| formula | space group | system | method | S (p-type, 10²⁰ cm⁻³, 600 K, constant τ) [uV/K] | transport effective mass of holes for p = 10²⁰ cm⁻³ at 600 K [m₀] | Fermi surface complexity factor at 600 K for a hole concentration of 10²⁰ cm⁻³ | maximum p-type power factor at 600 K (τ = 10 fs) [μW/(cm K²)] | maximum p-type power factor along the best axis at 600 K (τ = 10 fs) [μW/(cm K²)] | peak σS² along the most favourable axis relative to σS² along the least favourable axis at equal p-type doping (600 K) |
|---|---|---|---|---|---|---|---|---|---|
| KNa₂Ag₃Sb₂ | No. 166 | temperature: 600, bands: hse06, doping: 20 | Boltzmann transport at a constant relaxation time (r2SCAN's bands fitted to HSE06's, with spin-orbit coupling) | 112 | 0.58 | 0.7 | 6.3 | 37.9 | 3.8 |
| ZrCl₃ | No. 12 | temperature: 600, bands: hse06, doping: 20 | Boltzmann transport at a constant relaxation time (r2SCAN's bands fitted to HSE06's, with spin-orbit coupling) | 336 | 3.43 | 0.9 | 16.3 | 25.9 | 5.8 |